Calculated properties

With r2SCAN with half a core hole, we obtain for an O atom (neighbours Ga at 1.80 Å (which has 4 O), In at 2.07 Å (6 O), In at 2.10 Å (6 O)) in amorphous mixed oxide of indium, gallium and zinc in the atomic proportions 10:1:1 (non-defective cell, melt-quench realization 6, spectrum broadened by 1 eV, photon energies calibrated using the experimental ZnO peak) (remark: such values missed their lab check; a learned potential made the glass) an O K-edge XAS peak position (5th of 5 peaks) of 544.8 eV.
With r2SCAN meta-GGA, we obtain for an O atom (bonded to 3 In and 1 Ga at 2.02 to 2.60 Å) in amorphous indium gallium oxide with an atomic In:Ga ratio of 3:1 (quenched structure 7, no defects) (remark: such values missed their lab check; a learned potential made the glass) an electric quadrupole coupling constant C_Q of the O-17 nucleus of 3.45 MHz and a quadrupolar asymmetry parameter η_Q of 0.67.
Calculations on a (100)-oriented freestanding β-Ga2O3 (C2/m) film 6 cation layers thick (indexed on a 12.2 × 3.0 × 5.8 Å cell, 2×1 cell, bare, doped with 1 Sn for Ga and 1 N for O per 35 Å² cell, dopants in the second cation layer) with one-shot HSE06 on r2SCAN+rVV10 orbitals and geometries (remark: not checked against measurements; the k-mesh can miss a band edge) yield a dopant-side surface ionization potential of 7.75 eV, an ionization energy (IE) on the side opposite the dopants of 7.97 eV, an electron affinity of the surface near the dopants of 4.07 eV, an electron affinity E_ea of the film face away from the dopants of 4.29 eV and a computed electronic band gap (counting any surface states) of 3.68 eV.
With PBEsol on r2SCAN geometries, we obtain for Ge on Ta's site in Ta4N5 (space group I4/m) (remark: not checked against measurements) a solution energy of Ge relative to bulk Ge and bulk Ta of 4.58 eV.
With r2SCAN+rVV10//rev-vdW-DF2, we obtain for the reaction Mo((CH3)3CN)2(N(CH3)2)2* + H* → Mo((CH3)3CN)2(N(CH3)2)* + HN(CH3)2* on Mo/Si-terminated tetragonal MoSi2(110) (remark: the same calculation in rev-vdW-DF2 missed its lab check) an E_TS − E_IS, with the reactants adsorbed separately as the initial state of 1.04 eV.
Calculations on Br trapped at a vacancy of Si in Mo3Si (space group Pm-3n) (Br coordinated by 12 Mo, vacancy formation energy included, Br referenced to Br2 gas and removed Si to elemental Si) with RPBE on rescaled r2SCAN geometries (remark: not checked against measurements) yield an energy of solution ΔE_sol (ZPE not included) of 5.59 eV and an impurity solution energy after r2SCAN zero-point correction of 5.60 eV.
Calculations on Zn2 cluster on Ta(110) (unreacted with the surface) with DFT (PBEsol) (remark: the same calculation in r2SCAN+rVV10 missed its lab check) yield an energy of the non-flat (heaped or upright) geometry referenced to the flat-lying geometry of 1.29 eV.
With r2SCAN+rVV10, we obtain for the reaction Si-H + HCl → Si-Cl + H2 of one molecule with one Si-H bond in hydrogenated a-SiCN containing 21 atom % H (Si46N32C26H28 supercell) (at one 1.49 Å bond picked for a low transition state and for a low product, with the attacked Si bonded to 1 H, 2 N and 1 C, and the leaving H to 1 Si) (remark: the glass is a bond-switching model; this glass's gap and easiest reactions may be those of defects) a change in zero-point energy on forming the prereaction complex from the gas-phase molecule and the empty glass of 0.04 eV, a zero-point energy (ZPE) contribution to the transition state energy, referenced to the isolated molecule and the empty glass of 0.01 eV and a ZPE-corrected minus uncorrected reaction energy (relative to the free gas and the empty glass, by-product released to the gas phase) of -0.09 eV.
With HSE06 hybrid DFT, we obtain for a Mn_Si center in zinc-blende SiC (3C polytype, charge +1, spin 1, about Td symmetry, nucleus: C with 4 Si at 1.88 to 1.89 Å, 3.62 Å from the atom with the most spin, mean of 12 alike) (remark: may be spin-contaminated) a ¹³C Fermi contact term a of 0.45 MHz, a ¹³C anisotropic hyperfine parameter b (A∥ = a + 2b) of 0.57 MHz and a spin-up minus spin-down electron count in the atom's Voronoi cell of 0.000 electrons.
With r2SCAN+rVV10, we obtain for the band of the C-H stretch of CH bonded to two C and Hf (10 modes per cell) at the reacting site before the step O-Hf(C5H5)2Cl* + H2O → O-Hf(C5H5)2(OH)* + HCl (earlier: HfCp2Cl2 binds at O-H and loses Cl as HCl) on (101)-oriented alpha-cristobalite SiO2 with 4.9 Q3 Si-OH surface sites per nm² (cell area 1.6 nm²) an average interatomic distance in the bonds that stretch of 1.080 angstrom and a longitudinal interatomic force constant (Cartesian IFC) of the bond of 33.9 eV/Å².
With RPBE, we obtain for F interstitial at the Σ3 (111)[1-10] symmetric tilt grain boundary in CsCl-type IrAl (areal solute density 1/0.62 nm⁻²) (remark: not checked against measurements; the fracture surfaces are metastable) a free-surface minus interface segregation energy per solute atom (Rice-Wang, negative = embrittling), with the most stable site on either fracture surface of -2.23 eV.
With HSE06 hybrid DFT, we obtain for the Lu_Hf–Ta_Hf pair in monoclinic HfO2 (space group P2_1/c) (charge -1, spin 1/2, about C1 symmetry, nucleus: O with 3 Hf at 2.11 to 2.27 Å and 1 Ta at 2.20 Å, 2.2 Å from the atom with the most spin) a ¹⁷O HFC principal value A_ii (lowest in magnitude) of 3.49 MHz, an oxygen-17 hyperfine interaction tensor eigenvalue with the middle absolute value of 5.37 MHz, a largest-magnitude principal value of the ¹⁷O hyperfine tensor of -7.46 MHz and a core-polarization contribution to the ¹⁷O isotropic hyperfine coupling constant of 1.62 MHz.
Calculations on the gas-phase abstraction reaction of F atoms with AlH(CH3)2 to give Al(CH3)2 and HF with PW6B95-D3(BJ) on a saddle from the learned potential OrbMol-v2 (remark: not checked against measurements; DFT didn't confirm this saddle) yield a saddle-point electronic energy relative to the reactant asymptote on the doublet potential energy surface of -229.9 kJ mol⁻¹.
With PBEsol ΔSCF on r2SCAN+rVV10 geometries, we obtain for an O atom (in C2H7GaNO; bonded to H and Ga) of the adsorbed product of the step O-Ga(NMe2)2* + H2O → O-Ga(NMe2)(OH)* + HNMe2 (earlier: Ga(NMe2)3 monomer binds at O-H and loses NMe2 as HNMe2) on hydroxylated wz-ZnO(0001) (5.6 μ-OH nm⁻²) (coverage 0.92 × 10¹⁴ cm⁻²) (remark: not checked against measurements; the slab has an unscreened polarization field; the product may have lower forms) an O 1s binding energy shift relative to O bonded to 2 H in gas-phase H2O of -5.45 eV.
Calculations on polar orthorhombic (Pca21) HfO2 with Sc on 6.25% of the cation sites and compensating vacancies on 1.56% of the O sites ((111) film at -3% biaxial strain, one quasi-random Hf30Sc2O63 cell, uniform polarization reversal through the tetragonal structure) with HSE06 on r2SCAN+rVV10 geometries (remark: not checked against measurements) yield a ΔE_sw (switching barrier) of 24.6 meV per formula unit.
Calculations on the reaction Al(hfac)Cl2* → Al(hfac)Cl* + Cl* on Al/Cu-terminated θ-CuAl2(101) (hfac: hexafluoroacetylacetonate) with harmonic transition-state theory on optB88-vdW//rev-vdW-DF2 (remark: the same calculation in rev-vdW-DF2 missed its lab check on barriers; the surface itself rearranges; an earlier saddle may be higher) yield a log₁₀ of the forward rate constant k_f (s⁻¹) at 200 °C of 9.2, a log₁₀ of the forward rate constant k_f (s⁻¹) at 300 °C of 9.8 and a log₁₀ of the forward rate constant k_f (s⁻¹) at 400 °C of 10.2.
Calculations on a Zn atom (neighbours O at 1.89, 2.04, 2.07, 2.11 and 2.37 Å; nearest metal Zn at 2.93 Å; 2.5 Å from the defect) at interstitial H (charge +1; as a hydroxyl; nearest metals In at 2.5 Å, Zn at 2.5 Å, Zn at 2.5 Å, Ga at 2.8 Å and Zn at 3.1 Å) in amorphous InGaZnO4 with r2SCAN ΔSCF (remark: not checked against measurements; a learned potential made the glass; without the cell's charged background, about 0.2 eV higher per unit of positive charge) yield a Zn 2p XPS binding energy shift vs. the mean over Zn atoms in the defect-free film of 0.21 eV.
Calculations on the reaction W(C2H4)Cl5* → WCl5* + C2H4* on W(110) with optB88-vdW//rev-vdW-DF2 (remark: this method puts whole depositions too far uphill) yield a reaction energy relative to isolated adsorbed species, without coadsorbate interactions of -3.31 eV.
With harmonic transition-state theory on optB88-vdW//rev-vdW-DF2, we obtain for the reaction OC(O)CFO* → CFC(O)O* + O* on Ir(100) (remark: the same calculation in rev-vdW-DF2 missed its lab check on barriers) a log₁₀ of the forward rate constant k_f (s⁻¹) at 200 °C of 3.7, a log₁₀ of the forward rate constant k_f (s⁻¹) at 300 °C of 5.1, a log₁₀ of the forward rate constant k_f (s⁻¹) at 400 °C of 6.1 and a log10 of the backward rate constant in site⁻¹ s⁻¹ at 300 °C and unit coverages of 2.4.
With PBE0-D3(BJ)//ωB97X-D3(BJ), we obtain for the gas-phase dissociative ionization e⁻ + MgCp(vinyl) → Mg(vinyl)⁺ + Cp + 2 e⁻ (remark: not checked against measurements) a thermochemical threshold at 0 K of 10.27 eV.
Calculations on the Sn_Si–Co_i pair in Si-I (charge +1, spin 1, about C2v symmetry, nucleus: Si with 3 Si at 2.34 to 2.37 Å, 1 Co at 2.49 Å and 1 Sn at 2.57 Å, 2.49 Å from the atom with the most spin, mean of 2 alike) with DD-PBE0 on HSE06 geometries (remark: the isotropic part lacks core polarization) yield a Si-29 contact hyperfine constant of -6.29 MHz and a ²⁹Si anisotropic HFCC A_aniso (A∥ = A_iso + 2A_aniso) of 1.68 MHz.
Calculations on the reactant complex of the gas-phase protolysis RuF5 + HN(CH3)2 → Ru(N(CH3)2)F4 + HF (quartet) with ωB97X-D3(BJ) yield a Ru-F internuclear distance for the bond broken in going from reactants to products of 1.85 angstrom, a Ru–F Mayer BO (bond cleaved in the reaction) of 0.84, a H-N internuclear distance for the bond broken in going from reactants to products of 1.02 angstrom, a H–N Mayer BO (bond cleaved in the reaction) of 0.93, a Ru-N bond distance (bond that forms during the reaction) of 2.12 angstrom and a Mayer bond index of the Ru-N bond that the reaction creates of 0.58.
With r2SCAN meta-GGA, we obtain for ZnTe (space group F-43m) doped with Al to 1.1×10²¹ cm⁻³ (6.25% substitution of Zn) (neutral dopants in a periodic supercell, lattice constants fixed at the undoped r2SCAN+rVV10 values, without SOC) (remark: not checked against measurements) a scattering potential of the dopant for conduction electrons (product of cell volume and r.m.s. matrix element, wave vector change 1.03 Å⁻¹, 0.39 eV from the band edge) of 32 eV Å³.
With RPBE on r2SCAN geometries, we obtain for an additional platinum atom in the amorphous Ru50Ti50 matrix (initially placed in the largest voids and relaxed, averaged over sites) (remark: not checked against measurements; a learned potential made the glass; the glass settled further at some sites) an insertion energy relative to bulk Pt of -0.92 eV.
Calculations on cleavage through a sheet of As on Si sites in the (111) plane of CoSi2 (space group Fm-3m) (fluorite-type structure, 2.05 As per nm² or 1 per 4 primitive cells of the plane, neutral cell, cut between atomic planes 1.53 Å apart, with Si outermost on both sides) with r2SCAN meta-GGA (remark: not checked against measurements) yield a change in unrelaxed cleavage energy per As atom with respect to the pristine crystal of -1.41 eV, a theoretical cohesive strength for rigid-block separation of 27.4 GPa and a relative change in cohesive strength (peak traction) vs. the pure crystal of -10.7 %.
Calculations on an O atom (bonded to 3 In and 1 Ga; 3.98 Å from the defect) at an O vacancy holding one H (charge +1; as H on metal; the missing O was bonded to 1 In and 2 Zn; nearest metals Zn at 1.9 Å, In at 1.9 Å, Zn at 1.9 Å, Ga at 3.5 Å and Ga at 3.7 Å) in amorphous mixed oxide of indium, gallium and zinc in the atomic proportions 1:2:1 with HSE06 on r2SCAN geometries (remark: such values missed their lab check; a learned potential made the glass; includes a lasting rearrangement of the glass) yield an electric quadrupole coupling constant C_Q of the O-17 nucleus of 2.59 MHz.
With r2SCAN+rVV10, we obtain for a free-standing (101) film of 6 cation layers cut from tetragonal (P42/nmc) ZrO2 (indexed on a 3.6 × 3.6 × 5.2 Å cell, bare, doped with 1 Ce for Zr per 45 Å² cell, dopants in the second cation layer) (remark: not checked against measurements) a mean bond-vector displacement upon doping in cation plane 1 from the face nearest the dopants of 0.22 angstrom, a mean bond-vector displacement upon doping in cation plane 2 from the face nearest the dopants of 0.14 angstrom, a mean bond-vector displacement upon doping in cation plane 3 from the face nearest the dopants of 0.06 angstrom, a mean bond-vector displacement upon doping in cation plane 4 from the face nearest the dopants of 0.02 angstrom, a mean bond-vector displacement upon doping in cation plane 5 from the face nearest the dopants of 0.01 angstrom and a mean bond-vector displacement upon doping in cation plane 6 from the face nearest the dopants of 0.02 angstrom.
With ωB97X-D3(BJ), we obtain for the reactant complex of the gas-phase reaction Al(CH3CH(CH3)O)(CH3)2 + SiF(OSiH3)3 → Al(CH3CH(CH3)O)(CH3)F + Si(CH3)(OSiH3)3 (singlet; second reactant: a molecular model of a fluoride; surface modeled: silica) an entropy difference ΔS vs. free reactants (298 K, 1 bar) of -231.0 J/(mol K), a bond length d_Al–O of the additional bond between the two reacting species of 1.89 angstrom, a MBO(Al–O) for the additional bond between reactants 1 and 2 of 0.55, a bond length d_O–Si of the additional bond between the two reacting species of 1.91 angstrom, a MBO(O–Si) for the additional bond between reactants 1 and 2 of 0.58 and a Σq_Hirshfeld (atoms of reactant 1) of 0.06 e.
With r2SCAN meta-GGA, we obtain for an extra Ag atom in fluorosilicate glass (SiOF) with 7% F (charge -1, mean over cells' lowest sites) (remark: the glass is a bond-switching model) a Bader charge of Ag of -0.09 e and a N↑ − N↓ of 0.0 Bohr magnetons.
With r2SCAN+rVV10, we obtain for the etch step *InBr + Br2(g) → *InBr-Br + Br (on 1 As), where Br is shared with In (Br2 splitting its Br-Br bond; once the site has reacted with 1 Br2) on unpassivated InAs(110) surface (1.57 nm² surface cell) (remark: other bonds change too; the product isn't quite the equation's) a ZPE(product) − ZPE(separated reactants) of 0.01 eV.
Calculations on one impact of a neutral 15 eV Ar atom on initially bare Cu(111), after adding 9.1 Cl per nm² (incident along the normal, on a line that passes 0.84 Å from Cl 1.6 Å above the top and 0.17 Å from Cu 0.4 Å below the top, slab at 0 K) with PBEsol on r2SCAN geometries (remark: not checked against measurements; the adsorbed layer starts crowded, so much of this may come from its strain's release; a longer run might end differently; one trajectory, not a mean) yield a total-energy difference, final state (relaxed slab, departed species at rest) minus initial state (undisturbed slab, free projectile) of -1.85 eV.
Calculations on an O atom (bonded to 3 Ga at 1.88 to 2.18 Å) in amorphous In-Ga oxide (In:Ga = 1:5) (defect-free, quenched sample 4) with r2SCAN meta-GGA (remark: such values missed their lab check; a learned potential made the glass) yield an electric quadrupole coupling constant C_Q of the O-17 nucleus of 4.16 MHz and a quadrupolar asymmetry parameter η_Q of 0.81.